Simulation summary

## a free-standing (110) film of 4 cation layers cut from tetragonal (P42/nmc) Hf0.5Zr0.5O2, indexed on a 3.6 × 3.6 × 5.2 Å cell, Hf and Zr in alternate planes, in-plane lattice relaxed, with areas as cut, bare, held to its symmetry
r2SCAN+rVV10 results
remark: not checked against measurements; keeps its phase only while its symmetry is held
lower principal in-plane strain from the bulk's lattice (positive if tensile): -2.35 %
higher principal in-plane strain from the bulk's lattice (positive if tensile): -1.58 %
energy gained by relaxing the in-plane lattice: 34.9 meV per cation

## Pca2_1 ZrO2 (111) slab in vacuum (5 cation layers), polar axis c, in-plane lattice relaxed, with areas as cut, with 1 × (OH⁻ added on the positive face and H⁺ added on the negative face) per 46 Å² cell
r2SCAN+rVV10 results
remark: not checked against measurements
lower principal in-plane strain from the bulk's lattice (positive if tensile): -2.64 %
higher principal in-plane strain from the bulk's lattice (positive if tensile): -0.25 %
energy gained by relaxing the in-plane lattice: 20.0 meV per cation